1. clean AlN(101̄0), surface N atom (bonded to 3 Al, and to In of the adsorbate; level with the adsorbate-free surface's top heavy atom; one of 2 alike) beside reacted InMe3 (split into CH3In (on N) and 2 × CH3 (on Al)), surface concentration Γ = 1.08 nm⁻²: PBEsol ΔSCF on r2SCAN+rVV10 geometries (remark: its lab check passed, but had no case like this; other products may be lower) core-level N 1s binding energy (from the vacuum level of the adsorbate-free surface, calibrated to one measured line) 401.15 eV, core-level N 1s binding-energy shift (relative to the substrate's own line) -0.20 eV
2. H₂F₃⁻ attack on a Ge(SiH₃)(OH)₂-SiH₃ cluster representing SiGe with Ge–Si bond rupture in aqueous medium, with 3 extra water molecules treated explicitly, 1 mol L⁻¹ etchant, direct pathway involving no adduct: ωB97M-V/C-PCM//B3LYP-D4 (remark: this method missed its lab check; the change with temperature is unreliable; ωB97M-V's barriers for Ge and SiGe are far above those from measured etch rates) log10 of the Eyring rate per bond in s⁻¹ (80 °C, 1 mol/L of etchant) -9.9
3. adsorbate-free AlN(112̄0), neutral Ge atom on Al's site, 1.07 nm² supercell: r2SCAN+rVV10 (remark: its k-points omit Γ, so the gap may be too wide; the reference has a trapped carrier, so it depends on that one's depth) highest occupied level of the slab (with Ge in the third atomic layer, relative to vacuum) -3.41 eV, lowest unoccupied level of the slab (with Ge in the third atomic layer, relative to vacuum) -2.45 eV, highest occupied level of the slab (with Ge in the fourth atomic layer, relative to vacuum) -3.27 eV, lowest unoccupied level of the slab (with Ge in the fourth atomic layer, relative to vacuum) -2.51 eV
4. bare Cu(111), reaction [C5H4N]* + Hf(MeCp)2Me(OMe) → Me* + [C5H4N]Hf(MeCp)2(OMe)* (Hf(MeCp)2Me(OMe) = methoxo(methyl)bis(methylcyclopentadienyl)hafnium) at a full inhibitor layer of pyridine (bound by pyridine → C5H4N* + ½ H2; 4.7 per nm²), 1.48 nm² cell: rev-vdW-DF2//r2SCAN+rVV10 (remark: not checked against measurements; from a constrained structure, not a true saddle) transition-state energy (relative to the separated reactants) 5.27 eV, activation barrier (from the adsorbed state) 5.88 eV
5. surface of dried amorphous SiO₂, with exposed Si atoms under strain and 1.4 free OH per square nanometre, surface O atom (bonded to Si, and to Hf of the adsorbate; 0.2 Å below the adsorbate-free surface's top heavy atom) beside reacted HfI4 (inserted into a surface Si-O bond), surface concentration Γ = 0.69 nm⁻²: r2SCAN on r2SCAN+rVV10 geometries (remark: one small patch, and a learned potential made the glass; the surface is metastable, as it has a lower form; other products may be lower) Bader charge of O (ground state) -1.42 e, Bader charge of O (with the core hole, counting its charge) -0.85 e
6. amorphous Al2O3 with 7.2 OH per nm², inhibitor layer of butanal (bound by butanal → C4H8O*), 1.11 nm² cell: optB88-vdW//r2SCAN+rVV10 (remark: r2SCAN+rVV10 missed its lab check on layers' densities and losses; one patch of a glass that a learned potential made; the slab has a lower form; this layer may not form) reaction energy per added molecule (from 0 to 0.9 per nm²) -0.74 eV, reaction energy per added molecule (from 0.9 to 1.8 per nm²) -0.91 eV, reaction energy per added molecule (from 1.8 to 2.7 per nm²) -0.50 eV, reaction energy per added molecule (from 2.7 to 3.6 per nm²) -0.91 eV, reaction energy per added molecule (from 3.6 to 4.5 per nm²) -1.15 eV, reaction energy per added molecule (from 4.5 to 5.4 per nm²) 0.76 eV
7. reaction SiH₄* + I* → SiH₃* + HI* on Si-terminated TaSi₂(101̄2): harmonic transition-state theory on r2SCAN+rVV10//rev-vdW-DF2 (remark: the same calculation in rev-vdW-DF2 missed its lab check on barriers; the barrier may be far too high, as the path may not begin at the reactant's lowest pose) log10 of the backward rate constant in s⁻¹ (300 °C, per site at unit coverages) 9.3
8. gaseous SiN⁺, triplet, cation of: silicon mononitride: B2GP-PLYP-D3(BJ)//ωB97X-D3(BJ) (remark: the singlet is spin-contaminated, so the true gap is probably about twice this) electronic energy of the singlet relative to the triplet 0.52 eV
9. gas-phase dissociative ionization e⁻ + AlMe2(NH2) → AlMe2 + NH2⁺ + 2 e⁻: B2GP-PLYP-D3(BJ)//ωB97X-D3(BJ) (remark: not checked against measurements) thermochemical threshold energy at 0 K 15.73 eV
10. ruthenium (#194), Ru-site V at the energy barrier top for 1/3[1̄21̄0] shear on (101̄0): DFT-r2SCAN Bader charge of V (on the site nearest the fault plane) 1.17 e, distance from V to its nearest atom (on the site nearest the fault plane) 2.489 Å, Bader charge of V (far from the fault) 1.17 e, distance from V to its nearest atom (far from the fault) 2.63 Å, relaxation volume (far from the fault) -0.4 Å³
11. C2 on Al-terminated gamma-TiAl(110): RPBE//rev-vdW-DF2 (remark: the same calculation in rev-vdW-DF2 missed its lab check) formation energy (against CH4(g) and H2(g)) 3.59 eV
12. S substituting for Ti at the (131) twin boundary in C54 TiSi2, 1.37 solute atoms per nm², with a the shortest axis and c the longest: PBEsol + Landauer transport (remark: the same calculation in r2SCAN missed its lab check on pure metals' clean boundaries; may not be converged) specific resistance added to the clean boundary's -0.040 fΩ m², specific resistance 1.88 fΩ m², mean electron reflection probability 54.0 %, Landauer conductance per area 0.2868 ×10¹⁵ S/m²
13. fluorinated bixbyite In2O3(111), with 3.4 F per nm², reaction In* + 3 F* + 3 H(Me2amd)(g) → In vacancy + In(Me2amd)3(g) + 3 HF(g) (Me2amd = N,N'-dimethylacetamidinate) at a top In atom (originally bonded to 3 O and 3 F), 1.78 nm² cell: rev-vdW-DF2//r2SCAN+rVV10 (remark: r2SCAN+rVV10 missed its lab check on which materials etch) overall reaction energy per atom removed 5.06 eV
14. La₃MgBi₅ (#193), structure optimized with r2SCAN: DFT-PBEsol (remark: without dispersion, so weakly bound layers or chains may lie too far apart) product ρλ of resistivity and mean free path (constant mean free path, along a) 38.7 ×10⁻¹⁶ Ω m², product ρλ of resistivity and mean free path (constant mean free path, along c) 22.9 ×10⁻¹⁶ Ω m², product ρλ of resistivity and mean free path (constant mean free path, from the conductivity's mean over directions) 31.4 ×10⁻¹⁶ Ω m²
15. amorphous InGaZnO₄ (a-InGaZnO₄), Ga atom (neighbours O at 1.89, 1.93, 1.99, 2.03, 2.05 and 2.11 Å; nearest metal Ga at 2.86 Å; 4.51 Å from the defect) at an O vacancy (charge +1; the missing O was bonded to 2 Ga and 1 Zn; nearest metals Ga at 1.7 Å, Ga at 1.8 Å, Zn at 2.0 Å, In at 3.7 Å and Zn at 3.8 Å): HSE06 on r2SCAN geometries (remark: a learned potential made the glass; this form is never the stable one in HSE06) net s spin on the atom (in its PAW sphere) 0.002 electrons, net p spin on the atom (in its PAW sphere) 0.001 electrons, net d spin on the atom (in its PAW sphere) 0.001 electrons
16. gas-phase dissociation CH2OMe⁺ → OCH3⁺ (rearranged) + CH2, parent molecule: methoxymethyl radical: ωB97M-V//ωB97X-D3(BJ) (remark: not checked against measurements) dissociation energy at 0 K 4.39 eV